amorphous Ga-Zn oxide (Ga:Zn = 1:2), O atom (bonded to 1 Ga and 3 Zn; 3.86 Å from the defect) at an O vacancy holding one H (charge +1; as H on metal; the missing O was bonded to 2 Ga and 1 Zn; nearest metals Zn at 1.9 Å, Ga at 2.0 Å, Ga at 2.4 Å, Zn at 3.2 Å and Ga at 3.3 Å) by HSE06 on r2SCAN geometries (remark: such values missed their lab check; a learned potential made the glass) -> quadrupole coupling C_Q of ¹⁷O -2.21 MHz
anatase titania (space group #141), bismuth dopant on a titanium site (Bi_Ti), net spin 1 μB at charge 0 and 0 μB at charge -1 by DD-r2SCAN (remark: one charge is never the lowest (negative U); such values missed their lab check) -> relaxation energy (charge 0, from the geometry of charge -1) 0.90 eV, Huang Rhys factor (charge 0, from the geometry of charge -1) 16, effective phonon energy (charge 0, along the 0/-1 configuration coordinate) 50 meV, relaxation energy (charge -1, from the geometry of charge 0) 0.92 eV, Huang Rhys factor (charge -1, from the geometry of charge 0) 16, effective phonon energy (charge -1, along the 0/-1 configuration coordinate) 50 meV
gas-phase ligand-exchange reaction Ta(CH3O)2(CH3)3 + Al(CH3)3 → Ta(CH3O)(CH3)4 + Al(CH3O)(CH3)2 by transition-state theory with Eckart tunneling on ωB97M-V//ωB97X-D3(BJ) (remark: not checked against measurements) -> log10 of the reaction probability per collision (100 °C, high-pressure limit) -7.7, log10 of the reaction probability per collision (200 °C, high-pressure limit) -6.8, log10 of the reaction probability per collision (300 °C, high-pressure limit) -6.5, log10 of the reaction probability per collision (400 °C, high-pressure limit) -6.2
interstitial H near the interface of HfO2/SiO2 on Si(110), 1.2 Å into the Si from interface 1, the upper (110) face of Si against SiO2, bonded to 1 O at charge +1, bonded to 1 Si at charge -1, Fermi level at the VBM of Si, against H2 molecules by HSE06 (remark: one site in one model; its depth differs with its charge; not checked against measurements) -> formation energy (charge +1) 0.15 eV, formation energy (charge -1) 1.85 eV
tetragonal strontium titanium oxide, magnesium dopant on a titanium site complexed with a hydrogen interstitial (Mg_Ti–H_i), charge -1, Cs symmetry, local vibrational mode: the 3rd highest of 3, a bend or wag of H across its bond to O by RPBE at r2SCAN's lattice (remark: the perfect host has unstable modes in r2SCAN) -> harmonic wavenumber 963 cm-1
a 6-atom Zn cluster on Cu(111), unreacted with the surface by PBEsol (remark: the same calculation in r2SCAN+rVV10 missed its lab check; a larger cell may hold a lower, longer shape) -> energy of the heaped or upright form less the flat-lying form 0.09 eV
non-crystalline In–Ga–Zn oxide with [In]:[Ga]:[Zn] = 1:4:1, O atom (neighbours Ga at 1.89 Å (which has 4 O), Ga at 1.93 Å (4 O), Ga at 1.93 Å (4 O)), defect-free, quenched sample 1, 1 eV broadening, energy scale calibrated to ZnO's measured peak by r2SCAN with a full core hole (remark: not checked against measurements; a learned potential made the glass) -> peak cross-section of the O K-edge absorption (the only peak) 1.36 Mb
monoclinic gallia, calcium dopant on a gallium site complexed with a germanium dopant on a gallium site (Ca_Ga–Ge_Ga), charge +1, spin 1/2, on the Ga site with 4 O at a mean 1.84 Å and the Ga site with 6 O at a mean 2.00 Å, about C1 symmetry, nucleus: Ga with 6 O at 1.93 to 2.07 Å, 2.07 Å from the atom with the most spin by DD-PBE0 on HSE06 geometries (remark: the isotropic part lacks core polarization) -> isotropic ⁶⁹Ga hyperfine coupling a -43.7 MHz, axial ⁶⁹Ga hyperfine coupling b (A∥ = a + 2b) -0.56 MHz
vanadium mononitride (space group #187), nickel diffusing by the vacancy mechanism, on N's site, paired with a vacancy of N by PBEsol on r2SCAN geometries (remark: not checked against measurements; a lower path may be missing; activation energies built on it missed their lab check) -> migration barrier (within the (001) plane) 3.00 eV, top of the highest hop in which the guest moves (above the lowest guest-vacancy pair) 3.00 eV
amorphous Al2O3 film on a monolayer of MoS2, O atom (bonded to 1 S at 1.51 Å and 1 Al at 1.94 Å with an angle of 146°; 0.0 Å from the defect's centre; 0.1 Å into the amorphous Al2O3 from the interface) at an O dangling bond (backed by two Al) (charge +1; 0.1 Å into the amorphous Al2O3 from the interface) in a stack by PBEsol ΔSCF on HSE06+D3(BJ) geometries (remark: atoms' shifts narrowly missed their lab check; one small model of the interface; includes a wider rearrangement of the stack; atoms move off their sites; the defect has rebonded away from its first site) -> core-level O 1s binding-energy shift (relative to the mean line inside the amorphous Al2O3 without the defect) 1.05 eV, initial-state part of the O 1s shift (relative to the mean line inside the amorphous Al2O3 without the defect) 2.29 eV, final-state (screening) part of the O 1s shift (relative to the mean line inside the amorphous Al2O3 without the defect) -1.24 eV
wurtzite GaN (space group P63mc), Li on Ga's site next to interstitial F, net spin 1 μB at charge -2 and 0 μB at charge -3 by DD-r2SCAN (remark: the pair isn't bound at some charges; from an extrapolated curve; such barriers missed their lab check, and real ones can be far lower) -> classical capture barrier from the configuration-coordinate curves (hole capture at charge -3) 1.02 eV
4H-SiC (space group P63mc), As on Si's site next to interstitial N, 4H polytype, charge +1, C1 symmetry, local vibrational mode: the 3rd highest of 4 by r2SCAN (remark: may lie within the host's longitudinal optical band) -> isotope shift of the harmonic wavenumber (¹³C in place of ¹²C at a C 1.35 Å from the defect's N) -30.3 cm-1
aqueous species Y(NH2O)(H2O)6²⁺, distorted dodecahedral, singlet, ligand bound by 1 O on N and 1 amine N; ligand, in any protonation state: hydroxylamine by ωB97M-V/SMD//B3LYP-D4 with no outer waters -> HOMO energy -9.374 eV, LUMO energy (may be a diffuse state) 0.340 eV, continuum solvation energy -911.6 kJ/mol, dipole moment (about the center of mass) 12.23 D
a-SiO2 with OH coverage of 4.1 nm⁻², Cl atom (bonded to Mo; accepting 2 H bonds from O; one of 5 alike) of intact adsorbed MoCl5, coverage 0.69 per nm² by r2SCAN+rVV10 (remark: one small patch, and a learned potential made the glass; the surface is metastable, as it has a lower form) -> bond length Cl-Mo 2.35 Å, shortest hydrogen-bond length from H to its acceptor (accepted from O) 2.43 Å, height above the adsorbate-free surface's top heavy atom 1.6 Å
metallic rhodium (space group #225), [1-10]-oriented step edge on the (110) face, unreconstructed, one layer high, from the vicinal (7 7 -1) surface with terraces 13.2 Å wide, mean over the Rh atoms with 11 neighbours within 3.20 Å by PBEsol -> outward displacement from the bulk site (normal to the vicinal surface) 0.03 Å, mean change in its bond lengths from the bulk -0.5 %, centre of its occupied d states (relative to the Fermi level) -3.00 eV
pristine TiN (100) facet, N atom (in C9H24N3Zr; bonded to 2 C and Zr, and to Ti of the surface; one of 2 alike) of the adsorbed product of the step Zr(NEtMe)4 → Zr(NEtMe)3* + NEtMe*, coverage 0.86 per nm² by r2SCAN ΔSCF on r2SCAN+rVV10 geometries (remark: not checked against measurements; the product may have lower forms) -> initial-state part of the N 1s shift (relative to N bonded to 2 C and Zr in gaseous Zr(NEtMe)4, after adding the adsorbate-free surface's work function) 1.00 eV
MgO (space group Fm-3m), Fe on Mg's site, charge +1, spin 5/2, about Oh symmetry, nucleus: O with 1 Fe at 2.05 Å and 5 Mg at 2.12 to 2.18 Å, 2.05 Å from the atom with the most spin, mean of 6 alike by HSE06 -> net p spin on the atom (in its PAW sphere) 0.093 electrons
excess argon atom in a-Ti35Al15N50, mean over cells, without zero-point energy by r2SCAN (remark: not checked against measurements; a cell of the glass isn't fully settled; the settled glass's own saddles weren't calculated, which makes the barrier unsure; an unconverged hop may be higher; for H in metallic glasses such barriers are mostly above the measured ones; a learned potential made the glass) -> activation energy of permeation (per atom, from Ar gas) 7.34 eV
gaseous SiHMe, name: hydrido(methyl)silicon by binary-encounter-Bethe (BEB) theory on G0W0 levels//ωB97X-D3(BJ) (remark: not checked against measurements) -> electron energy at the peak of the ionization cross section 59 eV
gaseous GaBr2I, name: dibromoiodogallium by G0W0@ωB97X-D3(BJ)//ωB97X-D3(BJ) (remark: not checked against measurements) -> binding energy of occupied level 8 (counted from the highest, with levels of like energy grouped) 24.3 eV, binding energy of occupied level 9 (counted from the highest, with levels of like energy grouped) 28.0 eV
scandium trialuminide (space group #221), Nb_Sc at the (111) APB, with a shift of 1/2[1-10], relative to its site in the bulk by r2SCAN (VASP) (remark: not checked against measurements; the reference site may not be converged) -> site energy (1.2 Å from the fault's middle, beside 11 Al and 1 Sc) -0.419 eV, site energy (3.5 Å from the fault's middle, beside 12 Al) -0.080 eV, site energy (5.9 Å from the fault's middle, beside 12 Al) 0.038 eV, site energy (8.3 Å from the fault's middle, beside 12 Al) -0.038 eV
a-InGaZnO4 surface at a coverage of 6.9 OH/nm², band of the bend of OH bonded to Ga and In (the lower in wavenumber of 2 such; one mode per cell) at the reacting site before the step O-ZrCl3* + H2O → O-ZrCl2(OH)* + HCl (earlier: ZrCl4 binds at O-H and loses Cl as HCl), 1.2 nm² cell by PBEsol (remark: not checked against measurements; one small patch, and a learned potential made the glass; other bonds also changed, which the equation doesn't show; less sure, as it couples to atoms that were held; rough, from few k-points) -> infrared intensity (per cell, summed over both in-plane directions) 42 km/mol
Ge(111), with one H on each top Ge atom, band of the bend of GeH bonded to three Ge (8 modes per cell) at the reacting site after the step Ge-H* + SiMe3(NMe2) → Ge-SiMe3* + HNMe2, 1.2 nm² cell by PBEsol (remark: the product may have lower forms) -> harmonic wavenumber (intensity-weighted mean) 558 cm-1
non-crystalline In–Ga–Zn oxide with [In]:[Ga]:[Zn] = 3:2:1, Ga atom (bonded to 5 O; to 6 O without the defect; 3.80 Å from the defect) at an O vacancy (charge +2; the missing O was bonded to 1 In, 2 Ga and 1 Zn; nearest metals Zn at 2.4 Å, Ga at 2.5 Å, In at 2.8 Å, Ga at 2.9 Å and Ga at 3.5 Å) by LAK on r2SCAN geometries (remark: such values missed their lab check; a learned potential made the glass) -> quadrupole coupling C_Q of ⁷¹Ga -19.2 MHz